Simulation summary

| Formula | Space group | Case | Method | Remark | Result | experimental value |
|---|---|---|---|---|---|---|
| YAuO₂ | P6₃/mmc, No. 194 | under uniaxial strain of +1.5% in the [112̄0] direction | SCAN | - | volume 16.5 Å³ per atom | - |
| LuMn₆Se₈ | Fm3̄m, No. 225 | under uniaxial strain of +1% in the [111] direction | DFT (r2SCAN) | not the ground state | magnetic moment 1.93 μB per atom | - |
| PbCd₃S₄ | Pm, No. 6 | under biaxial strain of +2.25% in the (001) plane | LAK | - | volume 29.2 Å³ per atom | - |
| MoW₃Se₇Te | P3m1, No. 156 | - | DFT (LDA) | doubtful: it includes the strain energy of another functional's geometry | formation energy -0.57 eV per atom | - |
| Au4Ge | I-42m | on the lattice of Au4Si | DFT-PBEsol | - | density of states within about 0.2 eV of the Fermi level 0.128 states/eV per atom | - |
| Mn3Al2B2 | Cmmm | spins ferromagnetic | DFT-PBEsol | - | density of states within about 0.4 eV of the Fermi level 0.671 states/eV per atom; spin polarisation near the Fermi level -27.16 %; largest spin moment on one atom 1.670 μB | - |
| CH₃F | P2₁/c, No. 14 | - | TASK | doubtful | hole mass (harmonic mean over directions) 3.197 m_e | - |
| BaBi₂HfO₆ | R3, No. 146 | - | DFT (LDA) | doubtful: it includes the strain energy of another functional's geometry | formation energy -2.44 eV per atom | - |
| C₁₀H₄F₂O₂Te | Pnma, No. 62 | - | r²SCAN+rVV10 | doubtful | electron effective mass 2.35 electron masses | - |
| alpha-Sr₂VO₄ | - | under biaxial strain of -1.5% in the (001) plane | PBEsol+DMFT | - | largest lasting moment of a d shell in the paramagnet 0.652 μB; largest instantaneous moment of a d shell 1.578 μB; mass enhancement of the quasiparticles 2.034 | - |
| PdFe₅B₂ | Immm, No. 71 | - | HISS | doubtful: it relaxed to a cell whose proportions differ from the given one's by over 8% | volume 11.8 Å³ per atom | - |
| In₃Ga₃PAs₅ | R3, No. 146 | under uniaxial strain of -1% in the [0001] direction | DFT-PBEsol | - | energy relative to the unstrained cell 0.998 meV/atom; uniaxial stress, positive in tension -1.248 GPa | - |
| Ni3AgCu2Au2 | R3m | - | MACE-MPA-0 (machine-learned potential) | - | elastic constant C11 218.5 GPa; elastic constant C12 118.4 GPa; elastic constant C13 83.47 GPa; elastic constant C33 243.3 GPa; elastic constant C44 12.43 GPa | - |
| Sb₂SO₅ | Cm, No. 8 | at a pressure of 5 GPa | hybrid DFT (HSE06) | - | computed band gap 3.14 eV | - |
| ZrTe | Fm3̄m, No. 225 | - | PET-OMAD-S (machine-learned potential) | - | bulk modulus 97 GPa | - |
| NaLiZnO₂ | P3m1, No. 156 | under uniaxial strain of -3.6% in the [0001] direction | hybrid DFT (HSE06) | - | lattice constant a 3.310 Å; lattice constant c 5.612 Å; density 3.970 g/cm³; mean distance to the nearest neighbour 2.043 Å; shortest distance from O to its first shell of neighbours 1.934 Å; longest distance from O to its first shell of neighbours 2.014 Å | - |
| CoO | F-43m | spins parallel | DFT (r2SCAN) | - | largest spin moment on one atom 2.445 μB | CoO (NaCl type, Fm-3m): ordered moment 3.8 μB (for Co, extrapolated to 0 K) |
| SrReTeO₆ | P312, No. 149 | - | DFT (r2SCAN) | - | lowest optical phonon at the zone centre (negative if imaginary) -381.1 cm⁻¹ | - |
| Sc2O3 | R-3c | - | HSEsol | - | computed band gap 5.99 eV | Sc2O3 (cubic, Ia-3): band gap 6.0 eV |
| WVS₄ | Cm, No. 8 | - | rev-vdW-DF2 | - | density of states within about 0.2 eV of the Fermi level 0.510 states/eV per atom | - |
| LaSr₃Pd | I4mm, No. 107 | - | HSE03 | - | volume 44.8 Å³ per atom | - |
| Ni₄Pt₅Cu | P4/mmm, No. 123 | - | EAM (force field) | - | volume 12.6 Å³ per atom | - |
| FePd₂Ni | P2/m, No. 10 | - | EAM (force field) | - | bulk modulus 168 GPa | - |
| Cs2MnBr4 | I4/mmm | on the lattice of Cs2MnCl4 | HISS | - | elastic constant C11 66.34 GPa; elastic constant C12 23.71 GPa; elastic constant C13 24.00 GPa; elastic constant C33 71.27 GPa; elastic constant C44 -3.29 GPa; largest spin moment on one atom 4.644 μB | - |